1. interstitial O near the interface of SiO2 on the polar faces of 4H-SiC, 2.0 Å into the amorphous SiO2 from interface 2, the C face, (000-1), of 4H-SiC against SiO2, bonded to 1 O + 1 Si at charge 0, bonded to 2 Si at charge -2: HISS (remark: one site in one model; its rebonding leaves an atom further out short of a bond; not converged with the cell's size; its depth differs with its charge; the same calculation in HSE06 missed its lab check) thermodynamic transition level ε(-1/-2) relative to the 4H-SiC valence band maximum 2.64 eV